Simulation summary

Calculations on Mo substituting for Sc (12-fold site) in Sc4CSe3 (space group Cmmm) (1 in 16) with r2SCAN yield a density of states within about 0.4 eV of the Fermi level of 0.361 states/eV per atom.
Calculations on Ge at the Si position in SrIrSi (space group P2_13, #198) (1/8 substitution) with HSE06 yield a density of states within about 0.4 eV of the Fermi level of 0.494 states/eV per atom.
With r2SCAN, we obtain for La4AlSn3 (space group Pmm2, #25) a lattice constant a of 4.416 Å, a lattice constant b of 4.817 Å and a lattice constant c of 11.95 Å.
Calculations on Cr at the Mo position in ScMoNi6 (space group Pmm2, #25) (1/4 substitution) with r2SCAN+rVV10 yield a density of states within about 0.4 eV of the Fermi level of 0.857 states/eV per atom, a spin polarisation near the Fermi level of 4.68 %, a net spin moment of the cell of 3.449 μB and a largest spin moment on one atom of 2.675 μB.
With r2SCAN, we obtain for Pt at the Ni position in YRh2NiSi2 (space group Imma, #74) (1/6 substitution) a substitution energy of -0.5 eV.
With r2SCAN+SOC, we obtain for Sc substituting for Ti in Ti3Ir2Sn3 (space group P-62m) (1 in 9) a substitution energy of -0.5 eV.
Calculations on NbW3 (space group Immm, #71) with r2SCAN yield a lattice constant a of 4.516 Å, a lattice constant b of 4.521 Å, a lattice constant c of 6.391 Å, a density of 16.40 g/cm³, a mean distance to the nearest neighbour of 2.766 Å and a mean distance from Nb to its 8 nearest neighbours of 2.767 Å.
With PET-MAD-S 1.6 (machine-learned potential), we obtain for PbF3(001) (space group Fm-3m, #225) (film 18.0 angstroms in thickness) a surface energy of 0.2 J/m².
Calculations on Cd2SnGeAs4 (space group I-42m, #121) with r2SCAN yield a density of states within about 0.4 eV of the Fermi level of 0.119 states/eV per atom.
With HSE06, we obtain for the (101) surface of RhPt2Zn3 (space group P4/mmm) (11.4 Å film) (remark: doubtful: it includes the strain energy of another functional's geometry) a surface energy of 2.0 J/m².
With TASK, we obtain for chalcopyrite CGSe a calculated widest gap near the Fermi level of 1.064 eV and a calculated gap between filled and empty levels of 1.064 eV. Measurements on it find a band gap of 1.63 eV (chalcopyrite, 298 K).
With PBEsol, we obtain for Np2Pt2In(100) (space group P4/mbm, #127) (film 3.8 angstroms in thickness) a density of states within about 0.2 eV of the Fermi level of 3.300 states/eV per atom, a spin polarisation near the Fermi level of 82.97 % and a largest spin moment on one atom of 3.943 μB.
With HSE06, we obtain for Cs2RuO2Cl4(100) (space group I4/mmm, #139) (film 14.5 angstroms in thickness) an electron affinity of 4.6 eV.
With r2SCAN, we obtain for Cl on a lattice site (site 2 of 2) in 4H-germanium (1/72 substitution) a lattice constant a of 4.007 Å, a lattice constant c of 13.25 Å, a mean distance from the doped site to its 4 nearest neighbours of 2.761 Å and a change in volume per atom of 0.988 %.
With r2SCAN, we obtain for Cu substituting for Zn (site 3 of 6) in BeZn6S4Te3 (space group Cm) (1 in 12) a lattice constant a of 28.36 Å, a lattice constant b of 3.913 Å, a lattice constant c of 5.671 Å, a mean distance from the doped site to its 4 nearest neighbours of 2.423 Å and a change in volume per atom of -1.187 %.
Calculations on the (010) facet of cadmium monosulfide (CdS) (space group Pmmn, #59) (film 6.4 angstroms in thickness) with SevenNet-0 (machine-learned potential) yield a surface energy of 0.2 J/m².
Calculations on KHfO3(001) (space group C2/c, #15) (film 8.3 angstroms in thickness) with HSE12s yield a calculated band gap of 4.8 eV.
With r2SCAN, we obtain for a neutral Cu-site vacancy (site 3 of 4) in Mg3YCu8 (space group P1, #1) (36-atom supercell) a mean outward shift of the defect site's first shell of neighbours of 0.005 Å and a largest shift of a host atom of 0.103 Å.
Calculations on LuH2O2Cl(010) (space group P2_1/m, #11) (film 6.9 angstroms in thickness) with optB88-vdW yield an ionization energy of 7.3 eV.
With r2SCAN, we obtain for the (100) surface of Sr2IrCuO6 (space group I4/m) (8.0 Å film) (remark: not the ground state) a work function of 5.2 eV.
Calculations on a neutral Ge vacancy (site 1 of 3) in Ge2Si (space group C2221) (24-atom cell) with HSE06 yield a calculated gap between filled and empty levels of 0.000 eV.
Calculations on RbKSb2S4(100) (space group C2, #5) (film 11.4 angstroms in thickness) with AM05 (remark: doubtful: it includes the strain energy of another functional's geometry) yield a surface energy of 0.2 J/m².
Calculations on a neutral Li interstitial defect in K6O2ClBr (space group Cmmm, #65) (30-atom supercell, referenced to the pure elements) with PBEsol yield a formation energy of 0.4 eV.
Calculations on orthorhombic gadolinium manganite(001) (film 10.6 angstroms in thickness) with PET-OMat-S (machine-learned potential) (remark: not the ground state) yield a surface energy of 1.1 J/m².